Calculated properties

At the TASK level, SnGe4Pb7 (space group P3m1, no. 156) shows a density of states within about 0.4 eV of the Fermi level of 0.486 states/eV per atom.

According to r2SCAN meta-GGA, Sr2Rh2GeSi (space group P4mm, no. 99) (-3% biaxial strain in the (001) plane) has a lattice constant a of 3.985 Å, a lattice constant c of 9.255 Å, a density of 5.442 g/cm³, a mean distance to the nearest neighbour of 2.644 Å, a shortest distance from Rh to its first shell of neighbours of 2.337 Å and a longest distance from Rh to its first shell of neighbours of 2.439 Å.

At the DFT (PBEsol) level, WGaP (space group C2, no. 5) (+4.5% biaxial strain in the (001) plane, other dimensions held) (remark: doubtful: it relaxed to a cell whose proportions differ from the given one's by over 8%) shows a density of states within about 0.2 eV of the Fermi level of 0.331 states/eV per atom, an energy relative to the unstrained cell of 58.14 meV/atom and a mean in-plane stress, positive in tension of 13.40 GPa.

According to DFT (PBEsol), YTiZr6 (space group P-6m2, no. 187) has a density of states within about 0.2 eV of the Fermi level of 0.793 states/eV per atom.

At the GFN1-xTB (tight binding) level, B6P5As (space group Cm, no. 8) shows a hole mass (harmonic mean over directions) of 0.229 m_e.

At the r2SCAN meta-GGA level, Al3Y3AgCuZn (space group P-6, no. 174) shows a formation energy of -0.51 eV per atom.

According to HSE06 hybrid DFT, orthorhombic bismuth selenide (space group Pnma, no. 62) (+1.5% shear strain between [010] and [001]) has a calculated band gap of 1.51 eV. Experiment gives unstrained Bi2Se3 (tetradymite, R-3m) a band gap of 0.27 eV (298 K).

According to rMS-RPBEl, ZrWCoSi2 (space group I-4m2, no. 119) (-1.5% biaxial strain in the (001) plane) has a magnetic moment of 0.35 μB per atom.

According to HSE06+D3(BJ), C16H10ZnN4O2 (space group P-1) (at 2 GPa) has a calculated band gap of 3.26 eV.

At the r2SCAN meta-GGA level, Co2Mg3 (space group P-3m1) (on the lattice of Co2In3) shows a density of states within about 0.2 eV of the Fermi level of 0.612 states/eV per atom, a spin polarisation near the Fermi level of -34.47 % and a largest spin moment on one atom of 1.706 μB.

According to DFT (PBEsol), Sc2TaFe (space group Imm2) has a lowest optical phonon at the zone centre (negative if imaginary) of 113.3 cm⁻¹.

At the r2SCAN meta-GGA level, Ga2CrTeO8 (space group Cmmm) (+1.2% biaxial strain in the (001) plane) shows a longest distance from Ga to its first shell of neighbours of 2.047 Å and a strain normal to the (001) plane of -0.679 %.

According to DFT-LDA, half-Heusler ZrPdPb (remark: doubtful: the cell isn't fully relaxed) has a longitudinal speed of sound in a polycrystal of 4.420 km/s, a transverse speed of sound in a polycrystal of 2.297 km/s and an elastic Debye temperature of 277.0 K.

At the DFT (PBEsol) level, Pt3Ir2PdNi6 (space group Pmm2, no. 25) shows a volume of 12.6 Å³ per atom.

At the r2SCAN meta-GGA level, TaMnIr2 (space group Pmmm) (at 6 GPa) (remark: not the ground state) shows a density of states within about 0.4 eV of the Fermi level of 0.589 states/eV per atom, a spin polarisation near the Fermi level of -4.82 % and a largest spin moment on one atom of 3.022 μB.

According to PET-OMAD-S (machine-learned potential), Hg5SSeTe3 (space group R3m, no. 160) (-1.6% biaxial strain in the (0001) plane) has a volume of 31.0 Å³ per atom.

According to r2SCAN meta-GGA, InGe2Te3 (space group Immm, no. 71) (+1.5% biaxial strain in the (001) plane) has a longest distance from Ge to its first shell of neighbours of 3.050 Å and a strain normal to the (001) plane of -1.299 %.

At the r2SCAN meta-GGA level, MoReS2Te2 (space group Cm, no. 8) shows a density of states within about 0.4 eV of the Fermi level of 0.234 states/eV per atom.

According to OFR2, YSc2InN (space group P4/mmm, no. 123) (+3% biaxial strain in the (100) plane) has a calculated band gap of 0.00 eV.

At the PET-MAD-S 1.6 (machine-learned potential) level, In7N3Sb2As2 (space group P1) (at 1.5 GPa) shows a volume of 22.8 Å³ per atom.

According to r2SCAN meta-GGA, Mg2CdZnTe4 (space group Cm, no. 8) (-1% uniaxial strain along [001]) has an electron effective mass of 0.17 electron masses.

According to DFT (PBEsol), Ag2AsOF5 (space group Imm2, no. 44) (-2% biaxial strain in the (001) plane) has a volume of 16.8 Å³ per atom.

At the DFT-LDA level, Sn2Nb2O7 (space group C2/m) shows a volume of 13.3 Å³ per atom.

According to DFT-LDA, Mo2N (space group I41/amd) (+0.8% uniaxial strain along [110]) has a density of states within about 0.2 eV of the Fermi level of 0.711 states/eV per atom.